Computed values

rev-vdW-DF2 run on the reaction Cu(hfac)2* + H* → Cu(hfac)* + Hhfac* on Al/Cu-terminated η2-CuAl(001) (axes b < c < a), Hhfac: hexafluoroacetylacetone (enol), hfac: hexafluoroacetylacetonate finished: length of the breaking Cu-O bond in the transition state = 2.46 angstrom, TS O···H distance (bond formation) = 1.26 angstrom, TS imaginary mode frequency with a frozen slab (absolute value) = 1355 cm^-1, q_ads(TS), net Bader charge = -2.92 e, ZPE correction to Ea,fwd = -0.08 eV